DFT results

Within HSE06-D3(BJ)//r²SCAN+rVV10, the reaction O-[C3H9Si]* + HfCl4 → O-HfCl3* + [C3H9Si]Cl at a full inhibitor layer of (dimethylamino)trimethylsilane (bound by SiMe3(NMe2) + H* → SiC3H9* + C2H7N; 3.4 per nm²) on amorphous InGaZnO<sub>4</sub> with 6.9×10¹⁴ OH/cm² (1.16 nm² supercell) (remark: not checked against measurements; one patch of a glass that a learned potential made; the slab has a lower form) is found to have an apparent barrier (transition state vs. separated reactants) of 1.45 eV, an E<sub>a</sub> from the adsorbed state of 1.93 eV, an E(adsorbed products) − E(separated reactants) of 1.38 eV and a reaction energy between isolated reactants and isolated products of -0.16 eV.

Within HSE06 on r²SCAN geometries, a Zn atom (bonded to 4 O; 3.31 Å from the defect) at interstitial H (charge -1; as a hydroxyl; nearest metals Zn at 2.5 Å, Ga at 2.5 Å, In at 2.6 Å, Zn at 2.6 Å and Zn at 2.9 Å) in In-Ga-Zn oxide (amorphous, 1:3:6 metal atomic ratio) (remark: such values missed their lab check; a learned potential made the glass; metals trap two of the electrons, and in HSE06 such forms are almost never as stable as charge +1; includes a lasting rearrangement of the glass) is found to have a ⁶⁷Zn NMR quadrupolar coupling parameter C_Q of 32.5 MHz.

Within r²SCAN+rVV10, the perovskite phase of SrZrO<sub>3</sub> ((110) film, +2% biaxial epitaxial strain, Pnma, a<sub>pc</sub> ≤ b<sub>pc</sub>) (remark: this method missed its lab check; r2SCAN+rVV10 missed a lab check of how strain shifts anatase's soft mode) is found to have a frequency of the soft mode polarized along a of 137 cm-1, a soft-mode frequency along the b axis of 137 cm-1, a soft-mode frequency along the c axis of 112 cm-1, a soft-mode fraction of the ionic dielectric tensor component ε<sub>ion</sub>,aa of 0.11, a proportion of the ionic dielectric response along b arising from the soft phonon of 0.11 and a soft-mode fraction of the ionic dielectric constant along c of 0.41.

Within r²SCAN+rVV10, a surface N atom (bonded to 3 H and Al; donating an H bond to F, donating an H bond to N; 0.1 Å above the adsorbate-free surface's top heavy atom) beside reacted HF (split into F (with no bond to the surface) and H (on N)) on AlN(10-10), with one NH2 on each top Al and one H on each top N (coverage 1.08 per nm²) (remark: other products may be lower) is found to have a distance from N to its nearest bonded H neighbour of 1.02 Å, a longest N–H bond length of 1.08 Å, a bonded N–Al distance of 1.92 Å, a H···N distance as donor D in D–H···N of 1.97 Å and a H···F distance as donor D in D–H···F of 1.46 Å.

Within harmonic transition-state theory on r²SCAN+rVV10//rev-vdW-DF2, the reaction NH* → H* + N* on Ir(111) precovered with 7.8 NH per nm² (1.03 nm² cell) (remark: the same calculation in rev-vdW-DF2 missed its lab check on clean surfaces' barriers) is found to have a log10(k<sub>f</sub>/s⁻¹) at 200 °C of 3.5, a log10(k<sub>f</sub>/s⁻¹) at 300 °C of 5.2, a log10(k<sub>f</sub>/s⁻¹) at 400 °C of 6.5 and a 300 °C reverse rate constant per site at unit coverages, log10(k/s⁻¹) of 2.2.

Co in place of one Al atom 2.4 Å below the Al(111) surface was studied in r²SCAN+rVV10 on rescaled rev-vdW-DF2 geometries (remark: the same calculation in rev-vdW-DF2 missed its lab check on pure metals; a lower magnetic state may have been missed; reference state: a lower magnetic state may have been missed), where its ΔE<sub>seg</sub> (this site minus the equivalent site at 4.7 Å depth) equals 0.10 eV.

Within RPBE ΔSCF on r²SCAN+rVV10 geometries, an F atom (in F5Mo; bonded to Mo, and to Co of the surface; F-Mo 2.04 Å, F-surface Co 2.02 Å; one of 2 alike) of reacted MoF6 (split into F5Mo (on Co) and F (on Co)) on bare Co(0001) slab (at a coverage of 1.19/nm²) (remark: not checked against measurements; other products may be lower) is found to have a F 1s BE shift (after adding the work function of the surface without adsorbates, reference: F attached to Mo in MoF<sub>6</sub> vapor) of -4.55 eV.

A silver atom occupying an aluminum lattice site (AgAl) in cubic Al<sub>3</sub>InP<sub>4</sub> (space group No. 215) (atomically ordered alloy) was studied in HSE06 (remark: less sure for a partly filled d or f shell; the host's gap may be too narrow), where its ε(0/+) − E<sub>v</sub> equals 0.15 eV, its donor ionization energy (0/+) equals 2.25 eV, its acceptor ionization energy (−/0) equals 0.77 eV, its E<sub>c</sub> − ε(−/0) equals 1.64 eV, its ε(2−/−) − E<sub>v</sub> equals 1.22 eV and its E<sub>c</sub> − ε(2−/−) equals 1.18 eV.